Crystal	Space group	Method	K<sub>0</sub> [GPa]	observed
CdTe<sub>4</sub>Zn<sub>3</sub>	P-43m	GGA-PBEsol	48	-
TaW2MoS8	P-6m2	GFN1-xTB (tight binding)	60	-
B1 CGe	-	r²SCAN	182	-
Cu3Pt	Pm-3m	PET-OMAD-S (machine-learned potential)	185	-
InN<sub>3</sub>ScY	Imm2	PET-OMat-S (machine-learned potential)	161	-
wurtzite CdO	P6<sub>3</sub>mc	rev-vdW-DF2	97	CdO (monteponite, Fm-3m): bulk modulus = 148 GPa (298 K, isothermal, K' fixed at 4)
InGaSe2	P-6m2	MACE-MPA-0+D3(BJ) (machine-learned potential)	31	-
C<sub>2</sub>HfNb	C2/c	PET-OMat-S (machine-learned potential)	257	-